DFT results

Task: estimate the DFT-r2SCAN result for ScFeSi (Pnma).
Answer: formation energy -0.6 eV/atom

Task: estimate the r²SCAN+rVV10 result for C28H34 (P-1).
Answer: bulk over shear modulus 2.81, longitudinal sound speed 3.81 km/s, transverse sound speed 1.87 km/s, mean sound speed 2.10 km/s, Debye temperature 308 K and minimum lattice thermal conductivity 1.0 W/(m K)